| compound | space group | case | functional | remark | ²⁹Si isotropic hyperfine coupling constant [MHz] | anisotropic part b of the silicon-29 hyperfine interaction (where A∥ = a + 2b) [MHz] |
|---|---|---|---|---|---|---|
| diamond cubic Si | Fd-3m, no. 227 | interstitial manganese, charge +1, spin 2, about C3v symmetry, nucleus: Si with 4 Si at 2.34 to 2.41 Å and 1 Mn at 2.47 Å, 2.47 Å from the atom with the most spin, mean of 3 alike | PBEsol on HSE06 geometries | the isotropic part lacks core polarization | 3.98 | 1.35 |